Calculated properties

Hf4ZrS4Se6 (space group Cm), atomically thin sheet, 1 ML
functional: r2SCAN+rVV10+SOC
conduction band minimum below the vacuum level: 5.07 eV

Ag5ZnP (space group P4/mmm)
functional: HSE12s
density of states within about 0.4 eV of the Fermi energy: 0.233 states/eV per atom

VMoC(11-20) (space group P3m1), 4.4 Å thick layer
functional: DFT-r2SCAN
workfunction: 3.91 eV

ZrGeSSe3 (space group Cmc2_1), atomically thin sheet, 2 monolayers
functional: r2SCAN+D3(BJ)
cleavage energy E_cl: 0.40 J m-2

Ga8Sn (space group I4/mmm), (110) surface, 6.1 Å film
functional: DFT-r2SCAN
remark: doubtful
density of states within about 0.2 eV of the Fermi energy: 0.374 states/eV per atom

PdCuGaO4 (space group Imma), neutral palladium vacancy (VPd), 28-atom supercell, elemental reference states
functional: DFT-r2SCAN
remark: doubtful
E_f: 1.91 eV

Au6Ag5Ge (space group C2/m)
functional: HSE12s
density of states within about 0.4 eV of the Fermi energy: 0.235 states/eV per atom

HfTi2Ga2 (space group P4/mbm), (100) surface, 3.6 Å film
functional: HISS
remark: doubtful: it includes the strain energy of another functional's geometry
specific surface energy: 2.31 J m-2

RbK2I3 (space group P-3m1), (10-10) surface, 13.1 Å film
functional: DFT-r2SCAN
ionization potential (IP): 4.88 eV

orthorhombic perovskite KNbO3
functional: DD-RSH-CAM
computed widest DOS gap near the Fermi level E_F: 4.686 eV
computed E_LUMO − E_HOMO: 4.686 eV

MoCoPt14 (space group P4/mmm)
functional: r2SCAN+rVV10
density of states within about 0.4 eV of the Fermi energy: 1.044 states/eV per atom
spin polarisation of the electronic states near the Fermi level: -2.47 %
highest spin moment of any atom: 2.347 μ_B

AgTlO2(11-20) (space group R-3m), 6.9 Å thick layer
functional: DFT-PBEsol
ionization potential (IP): 5.33 eV